A surface Cu atom (bonded to H and 9 Cu, and to Si of the adsorbate; 0.1 Å above the adsorbate-free surface's top heavy atom; one of 2 alike) beside reacted Si2H6 (split into 2 × SiH3 (on Cu)) on bare Cu(111) (coverage 1.14 per nm²) was studied in PBEsol ΔSCF on r²SCAN+rVV10 geometries (remark: its lab check passed, but had no case like this; other products may be lower), where its binding energy Eb of the copper 2p3/2 level with respect to the Fermi energy after calibration to one experimental line equals 933.03 eV and its Cu 2p3/2 relative binding energy (substrate line set to zero) equals 0.22 eV.